First-principles data

We ran DFT (r2SCAN) on a neutral vacant gold site in AuHf<sub>4</sub>GeN<sub>2</sub> (space group P-6m2) (32-atom cell) and found that its density of states within about 0.4 eV of the Fermi level is 0.399 states/eV per atom.
We ran DFT (PBEsol) on the (100) surface of NiScC<sub>2</sub> (space group P4/nmm) (6.7 Å film) and found that its work function is 3.9 eV.
When ZrBi<sub>3</sub>Ag<sub>2</sub>NaS<sub>8</sub> (space group C2/m) is calculated with DFT (r2SCAN), the hole mass (harmonic mean over directions) is 0.252 m_e and the energy of mixing from Ag3Bi3ZrS8 and Na3Bi3ZrS8 in the R-3m structure is 3.582 meV/atom.
We ran DFT (r2SCAN) on MnCoCaGe<sub>2</sub> (space group I-4m2) (remark: doubtful) and found that its magnetic moment is 0.5 μB/atom.
When the (001) surface of VB<sub>3</sub> (space group C2/m) (16.5 Å film) is calculated with hybrid DFT (HSE06), the density of states within about 0.2 eV of the Fermi level is 0.280 states/eV per atom.
When the (100) surface of CuAsSe (space group Pnma) (5.8 Å film) is calculated with DFT (r2SCAN), the work function is 4.5 eV.
When Sn<sub>4</sub>Pb<sub>4</sub>Se<sub>2</sub>Te<sub>5</sub>S (space group C2/m) is calculated with DFT (PBEsol), the shear modulus (Hill average) is 28.75 GPa, the Young's modulus (Hill average) is 72.24 GPa, the highest zone-centre vibration of the computed cell is 160.4 cm⁻¹, the Poisson's ratio (Hill average) is 0.257, the longitudinal speed of sound in a polycrystal is 3.453 km/s and the transverse speed of sound in a polycrystal is 1.976 km/s.
When CuBC<sub>4</sub>N<sub>4</sub> (space group P-43m) is calculated with DFT (r2SCAN), the volume is 16 Å³/atom.
We ran DFT (PBEsol) on the (110) surface of Sr2SiO4 (space group P21/m) (7.7 Å film) and found that its ionization potential is 3.8 eV.
When a lead substitutional on indium (next to 1 As and 3 P) in Ga<sub>4</sub>In<sub>2</sub>PAs<sub>5</sub> (space group P3m1) (25% Pb) is calculated with DFT (r2SCAN), the lattice constant a is 4.077 Å, the lattice constant c is 20.56 Å, the mean distance from the doped site to its 4 nearest neighbours is 2.766 Å and the change in volume per atom is 1.976 %.
We ran r2SCAN+D3(BJ) on a neutral Al-on-B antisite (next to 1 P) in Al3B2P3As2 (space group R3m) (70-atom cell, from the pure elements) (remark: doubtful: it includes the strain energy of another functional's geometry) and found that its formation energy is -1.2 eV.
When the (111) surface of Y2Ni6B (space group Fm-3m) (8.9 Å film) is calculated with MACE-MPA-0 (machine-learned potential), the surface energy is 1.3 J/m2.